FeB-type TiSi, (001)-oriented surface, film 12.5 angstroms in thickness
functional: PET-OMAD-S (machine-learned potential)
surface energy: 2.5 J/m²

monoclinic RuNiSi2 (P2_1, no. 4), (001)-oriented surface, film 13.7 angstroms in thickness
functional: PET-OMat-S (machine-learned potential)
surface energy: 1.8 J/m²

VGe2Sb (R3m), (11-20) surface, 5.4 Å film
functional: GGA-PBEsol
surface energy: 0.7 J/m²

monoclinic Te5Se (C2, no. 5), (100)-oriented surface, film 5.8 angstroms in thickness
functional: GGA-PBE
surface energy: 0.3 J/m²

orthorhombic VCoSi (Pnma, no. 62), (100)-oriented surface, film 11.9 angstroms in thickness
functional: GGA-PBE
surface energy: 3.1 J/m²

monoclinic TaAs2 (C2/m, no. 12), (100)-oriented surface, film 8.1 angstroms in thickness
functional: GGA-PBEsol
surface energy: 1.7 J/m²

HfW (Pm-3m), (110) surface, 11.6 Å film
functional: LDA
remark: doubtful: it includes the strain energy of another functional's geometry
surface energy: 2.4 J/m²

tetragonal Si3CGe2 (I-4m2, no. 119), (100)-oriented surface, film 7.2 angstroms in thickness
functional: MACE-MPA-0 (machine-learned potential)
surface energy: 0.9 J/m²

tetragonal LiAl3 (I4/mmm, no. 139), (100)-oriented surface, film 8.1 angstroms in thickness
functional: PW91
remark: doubtful: it includes the strain energy of another functional's geometry
surface energy: 0.9 J/m²

HfTiO4 (C2/m), (100) surface, 5.0 Å film
functional: WC
remark: doubtful: it includes the strain energy of another functional's geometry
surface energy: 1.3 J/m²

cubic CaCd3 (Pm-3m, no. 221), (111)-oriented surface, film 7.9 angstroms in thickness
functional: revPBE
surface energy: 0.5 J/m²

SrGa2Al2 (Imm2), (010) surface, 4.5 Å film
functional: PET-OMAD-S (machine-learned potential)
surface energy: 0.8 J/m²

ZrRu2 (P63/mmc), (10-10) surface, 13.3 Å film
functional: r²SCAN
remark: doubtful: it includes the strain energy of another functional's geometry
surface energy: 2.6 J/m²

trigonal HfNb2 (P-3m1, no. 164), (11-20)-oriented surface, film 4.7 angstroms in thickness
functional: GGA-PBEsol
surface energy: 2.0 J/m²

cubic MoAl12 (Im-3, no. 204), (001)-oriented surface, film 7.5 angstroms in thickness
functional: SevenNet-0 (machine-learned potential)
surface energy: 0.8 J/m²

rhombohedral CdSnPAs (R3m, no. 160), (11-20)-oriented surface, film 8.5 angstroms in thickness
functional: GGA-PBEsol
surface energy: 0.4 J/m²

tetragonal LiFeP (P4/nmm, no. 129), (100)-oriented surface, film 9.1 angstroms in thickness
functional: GGA-PBEsol
remark: doubtful
surface energy: 1.9 J/m²

PdNi2 (C2/c), (001) surface, 4.2 Å film
functional: PET-OMat-S (machine-learned potential)
surface energy: 1.6 J/m²

tetragonal SrPd2Ge2 (I4/mmm, no. 139), (100)-oriented surface, film 8.7 angstroms in thickness
functional: GGA-PBEsol
surface energy: 1.0 J/m²

monoclinic FeCo2Pt3 (C2/m, no. 12), (010)-oriented surface, film 5.7 angstroms in thickness
functional: PET-OMat-S (machine-learned potential)
surface energy: 2.2 J/m²

trigonal TiCrSb2 (P-3m1, no. 164), (10-10)-oriented surface, film 14.0 angstroms in thickness
functional: PW91
remark: doubtful: it includes the strain energy of another functional's geometry
surface energy: 1.0 J/m²

tetragonal Co2NiSi6 (I4/mmm, no. 139), (100)-oriented surface, film 7.5 angstroms in thickness
functional: PET-OMat-S (machine-learned potential)
surface energy: 1.5 J/m²

orthorhombic TeO3 (Pnma, no. 62), (100)-oriented surface, film 7.9 angstroms in thickness
functional: SevenNet-l3i5 (machine-learned potential)
surface energy: 1.0 J/m²

trigonal Ni2In3 (P-3m1, no. 164), (0001)-oriented surface, film 5.3 angstroms in thickness
functional: LDA
remark: doubtful: it includes the strain energy of another functional's geometry
surface energy: 1.3 J/m²

alpha-ZrSi, (010)-oriented surface, film 3.8 angstroms in thickness
functional: PET-MAD-S 1.6 (machine-learned potential)
surface energy: 1.9 J/m²

CsCl-type FeAl, (110)-oriented surface, film 10.1 angstroms in thickness
functional: LDA (VWN)
remark: doubtful: it includes the strain energy of another functional's geometry
surface energy: 2.5 J/m²

orthorhombic FeSe2, (100)-oriented surface, film 11.8 angstroms in thickness
functional: WC
remark: doubtful: it includes the strain energy of another functional's geometry
surface energy: 1.8 J/m²

trigonal GaAlP2 (P3m1, no. 156), (11-20)-oriented surface, film 3.9 angstroms in thickness
functional: GGA-PBEsol
remark: doubtful: it includes the strain energy of another functional's geometry
surface energy: 0.8 J/m²

ε-HfH2 (I4/mmm), (100) surface, 5.2 Å film
functional: PET-MAD-S 1.6 (machine-learned potential)
surface energy: 2.1 J/m²

tetragonal LaCu2Ge2 (I4/mmm, no. 139), (100)-oriented surface, film 8.4 angstroms in thickness
functional: SevenNet-0 (machine-learned potential)
surface energy: 1.0 J/m²

orthorhombic Zn3SSe2 (Cmc2_1, no. 36), (100)-oriented surface, film 11.7 angstroms in thickness
functional: r²SCAN
surface energy: 0.4 J/m²

hexagonal HfN (P6_3mc, no. 186), (11-20)-oriented surface, film 5.2 angstroms in thickness
functional: GGA-PBE
remark: doubtful: it includes the strain energy of another functional's geometry
surface energy: 1.2 J/m²